First-principles data

crystal  case  method  remark  result
freestanding AlN thin film with (0001) orientation and 6 cation layers derived from the wurtzite structure (P63mc)  2×2 cell, with 3 × (F⁻ added on the positive face and H⁺ added on the negative face) per 33 Å² cell  r²SCAN+rVV10  not checked against measurements  surface formation energy (mean of both faces, relative to the crystal and free HF at 0 K) 0.03 J/m^2; total energy minus the energies of bulk wurtzite (B4, P63mc) and isolated HF at 0 K 5.7 meV per cation; HF adsorption energy per pair of charges placed on the faces, relative to the clean slab (negative if exothermic) -5.505 eV
substrate-free ZrO$_2$ film 8 cation layers thick, cut parallel to the (210) plane of the antipolar Pbca crystal  indexed on a 10.1 × 5.3 × 5.1 Å cell, bare  LDA on r²SCAN+rVV10 geometries  not checked against measurements  surface formation energy (mean of both faces) 1.70 J/m^2; energy with respect to the bulk monoclinic (P21/c) phase 518.4 meV per cation; bulk energy of the parent phase with respect to monoclinic P21/c bulk 26.4 meV per cation; absolute electrostatic potential energy difference between the vacuum regions on either side of the slab 0.00 eV